First-principles data

According to harmonic transition-state theory on optB88-vdW//rev-vdW-DF2, the elementary step IrO(CH2CHCHCH2)* + * → Ir(CH2CHCHCH2)* + O* on Ir(111) (remark: the same calculation in rev-vdW-DF2 missed its lab check on barriers) has a lg(k_fwd/s⁻¹) at 200 °C of 8.5, a lg(k_fwd/s⁻¹) at 300 °C of 9.3, a lg(k_fwd/s⁻¹) at 400 °C of 9.9 and a 300 °C reverse rate constant per site at unit coverages, log10(k/s⁻¹) of 8.3.
At the harmonic transition-state theory on RPBE//rev-vdW-DF2 level, the dissociation of adsorbed SiN into adsorbed N and Si on the Ni/Si-terminated NiSi(111) surface shows a lg(k_fwd/s⁻¹) at 200 °C of 5.2, a lg(k_fwd/s⁻¹) at 300 °C of 6.6 and a lg(k_fwd/s⁻¹) at 400 °C of 7.5.